At the HSE06 ΔSCF on r2SCAN geometries level, an O atom (neighbours Ga at 1.84 Å (which has 4 O), Ga at 1.88 Å (3 O), In at 2.07 Å (5 O); 2.97 Å from the defect) at an O vacancy (charge 0; the missing O was bonded to 1 In, 1 Ga and 1 Zn; nearest metals Ga at 1.5 Å, Zn at 1.7 Å, In at 2.3 Å, Zn at 3.0 Å and Zn at 3.2 Å) in a-InGaZnO₄ at a low density of 5.24 g/cm³ (remark: not checked against measurements; a learned potential made the glass; the structure isn't a minimum in HSE06) shows an oxygen 1s core-level binding energy minus its mean value in the film without defects of 0.45 eV.
At the PBEsol ΔSCF on r2SCAN geometries level, a F_O center in alpha-quartz SiO₂ (P3₂21) (charge +1, atom: O with 2 Si at 1.58 to 1.64 Å, 2.6 Å from the defect) (remark: such values missed their lab check) shows a binding-energy shift of the O 1s photoemission peak from its position in the defect-free material of 1.51 eV.